Computed values

Crystal; Symmetry; System; Functional; Remark; Result
Ge(111):H; -; reaction GaCH3(g) + H* → GaH(CH3)* (insertion in a surface bond) at a surface Ge atom, 1.25 nm² supercell; HSE06-D3(BJ)//r2SCAN+rVV10 with a ωB97M-V cluster correction; not checked against measurements; "reactant adsorption energy (negative if bound) -0.37 eV; reaction energy from separated reactants to product -1.36 eV"
monoclinic HfO2; P21/c; vanadium (V, which isn't a vacancy) on Hf's site, charge 0, spin 1/2, about C1 symmetry, nucleus: O with 1 V at 1.88 Å and 2 Hf at 2.10 to 2.17 Å, 1.88 Å from the atom with the most spin; hybrid DFT (HSE06); -; PAW-sphere p spin population of the atom -0.014 electrons
rock salt AlN with Mg on 25% of the cation sites and Ge on 25% of the cation sites; -; stress-free, one quasi-random Al24Mg12Ge12N48 cell; DFT (r2SCAN); the same calculation in HSE06 missed its lab check; calculated band gap (counting any defect levels) 2.86 eV
quartz (SiO₂); #154; complex formed by Sn substituting for Si and Mg substituting for Si, charge -1, spin 1/2, about C1 symmetry, nucleus: Mg with 4 O at 1.82 to 2.01 Å, part of the defect, 2.01 Å from the atom with the most spin; DD-PBE0 on HSE06 geometries; "HSE06, which gave the structure, may spread the hole too far; the isotropic part lacks core polarization"; "A_iso(²⁵Mg) 3.98 MHz; b(²⁵Mg) = (A∥ − a)/2 -0.18 MHz"